Calculations on Zn2Co3Nb2 in R-3m with DFT (r2SCAN) yield an a of 4.223 Å, a lattice constant c of 19.00 Å, a mass density of 8.372 g/cm^3, a mean NN distance of 2.438 Å and a smallest interatomic separation of 2.421 Å.
Calculations on S substituting for O in La5B2N4O2 in P-1 (1 in 4) with DFT (r2SCAN) yield an a of 3.710 Å, a b-axis length of 6.580 Å, a lattice constant c of 9.119 Å, an average distance from the dopant site to its 7 nearest neighbors of 2.880 Å and a relative variation of the volume per atom of 3.811 %.
With hybrid DFT (HSE06), we obtain for Mn2Pt5NiLa4Si8 in Fmm2 a formation energy per atom of -1.07 eV per atom.
With DFT (PBEsol), we obtain for In3Fe2Hf3 in P31m a density of states N(E) averaged over approximately EF ± 0.4 eV of 0.785 states/eV per atom.
With DFT (r2SCAN), we obtain for a neutral H interstitial in LaYPd2 in P4/mmm (32-atom cell) a density of states N(E) averaged over approximately EF ± 0.4 eV of 0.712 states/eV per atom.
Calculations on Ti substituting for V in VWSn in I4/mmm (1 in 10) with optB88-vdW yield a density of states N(E) averaged over approximately EF ± 0.4 eV of 0.816 states/eV per atom.
Calculations on the (100) surface of CaMg5Cu2 in Immm (10.2 Å film) with DFT (r2SCAN) yield an electron work function of 3.52 eV.
Calculations on Au_Cd (site 5 of 5) in ZnCd5Se5Te in Pmm2 (substituted fraction x = 1/10) with r2SCAN+D4 (remark: doubtful) yield a total magnetization of the cell of 0.375 Bohr magnetons and a largest local magnetic moment (spin contribution) of 0.099 Bohr magnetons.